DFT results

We ran r²SCAN+rVV10 on LiAlSiS4 in Pc, No. 7 and found that its volume is 20.8 Å³ per atom.
We ran r2SCAN on Ca4Nd2Pb2CO in P4/mmm, No. 123 (remark: 4f moments left out) and found that its magnetic moment is 0.00 μB per atom.
We ran strained cells' stresses (r²SCAN+U+rVV10) on CuTeCl5 in P4/n (temperature: 300, bands: hse06, carriers: electrons, doping: 19) and found that its longitudinal modulus, as AMSET was given it is 31 GPa.
We ran HSE06, on the structure from r²SCAN+U on Na8SrCaFe6(PO4)8 in P-1 and found that its electronic permittivity is 2.75.
When V3Co3O in Fd-3m, No. 227 is calculated with r2SCAN, the density is 7.38 g/cm³, the energy above competing phases is 124 meV/atom, the cohesive energy is 5.05 eV/atom and the states at Fermi level is 0.62 per eV per atom.
We ran r2SCAN on BaAu2GeS4 in I222, No. 23 and found that its electrons' distance to the next band at their edge is 1.78 eV, its holes' least distance to the next band, among the states near their edge is 1.03 eV, its hole mass in the lightest direction is 0.37 mₑ, its hole mass in the heaviest direction is 1.75 mₑ, its distance from the holes' edge to the other spin's is 0.00 eV and its holes' distance to the next band at their edge is 1.14 eV.
When Li5Si3 in R-3m, No. 166 is calculated with r2SCAN, the volume is 16.2 Å³ per atom.
We ran r2SCAN on the (11-20) surface of low-temperature phase MnBi in P63/mmc and found that its surface energy is 0.71 J/m².